Calculated properties

Q: What does r²SCAN+rVV10 give for Mo<sub>2</sub>C (110) with a CoAl (110) overlayer?
A: The interface separation energy is 3.78 J/m^2, the W<sub>adh</sub> (upper limit 2 × metal surface energy) is 3.78 J/m^2, the angle of contact is 65 degrees and the interface spacing is 1.84 angstrom.

Task: estimate the r²SCAN+rVV10 result for ThO<sub>2</sub> (111) with a Ti (0001) overlayer (remark: this method failed a lab check: a work of adhesion's change between two substrates).
Answer: interface separation energy 2.02 J/m^2, W<sub>adh</sub> (upper limit 2 × metal surface energy) 2.02 J/m^2 and angle of contact 99 degrees

Q: What does r²SCAN+rVV10 with HSE06 band edges give for the Mg (10-10)–monolayer MoS<sub>2</sub> interface (remark: this method failed a lab check: a barrier's change between two contacts, against spectra)?
A: The n-type barrier height is 0.363 eV and the p-type barrier height is 1.715 eV.

Task: estimate the r²SCAN+rVV10 result for RuO<sub>2</sub> (110) with a Mo (110) overlayer.
Answer: interface spacing 1.24 angstrom

Task: estimate the r²SCAN+rVV10 result for W-terminated WC (0001) with a CoAl (110) overlayer.
Answer: interface separation energy 4.77 J/m^2, W<sub>adh</sub> (upper limit 2 × metal surface energy) 4.77 J/m^2, angle of contact 38 degrees and interface spacing 2.22 angstrom

Q: What does r²SCAN+rVV10 give for P42/mnm CrO2(100) on P63/mmc V2AlC(10-10)?
A: The work of separation per unit area is 2.61 J/m^2, the shortest interfacial contact distance is 1.78 angstrom and the Φ(film) − Φ(substrate) is 2.15 eV.

Task: estimate the r²SCAN+rVV10 result for tetragonal Ta<sub>3</sub>B<sub>2</sub> (100) on TaN (10-10) [P-6m2].
Answer: work of separation per unit area 3.50 J/m^2, shortest interfacial contact distance 1.97 angstrom and Φ(film) − Φ(substrate) -1.14 eV

Task: estimate the HSE06+SOC result for the In<sub>0.4375</sub>Al<sub>0.3125</sub>Ga<sub>0.25</sub>As–In<sub>0.0625</sub>Ga<sub>0.9375</sub>As<sub>0.75</sub>Sb<sub>0.25</sub> heterointerface, (110) orientation, at the in-plane lattice constant of InP.
Answer: conduction-band edge of the second layer above that of the first layer -0.132 eV, valence-band edge of the first layer above that of the second layer -0.430 eV, computed band gap E<sub>g</sub> of the first layer 1.072 eV and computed band gap E<sub>g</sub> of the second layer 0.511 eV